1. Ca3LaTi4O12 in Pm, F substituting for O (site 4 of 8), 1 in 24: r²SCAN mean density of states in a window of roughly ±0.4 eV centred on E$_F$ 0.282 states/eV per atom